trigonal Te [No. 152], molybdenum at an interstitial site (Mo_i) by r2SCAN+rVV10 (remark: the spin is unsure; a lower state may be missing) -> unpaired-electron count n_unp at a net charge of +3 1, unpaired-electron count n_unp at a net charge of +2 2, Mo site-projected magnetic moment inside the PAW augmentation sphere, defect charge +3 0.95 μB, Mo site-projected magnetic moment inside the PAW augmentation sphere, defect charge +2 1.55 μB
2H-MoS2 [P63/mmc], Au on Mo's site by r2SCAN+rVV10 (remark: the spin is unsure) -> unpaired-electron count n_unp at a net charge of +1 0.0, unpaired-electron count n_unp at a net charge of 0 1, Au site-projected magnetic moment inside the PAW augmentation sphere, defect charge 0 0.04 μB
β-Ga2O3 [C2/m], Mg on Ga's site, on the 4i site with 6 O neighbours at a mean 2.00 Å by DFT (r2SCAN) -> unpaired-electron count n_unp at a net charge of 0 1, unpaired-electron count n_unp at a net charge of -1 0.0
B-Ta2O5 [C2/c], Na on Ta's site by DFT (r2SCAN) (remark: the spin is unsure) -> unpaired-electron count n_unp at a net charge of +4 2, unpaired-electron count n_unp at a net charge of 0 0.0, unpaired-electron count n_unp at a net charge of -1 1, unpaired-electron count n_unp at a net charge of -2 0.0, unpaired-electron count n_unp at a net charge of -4 0.0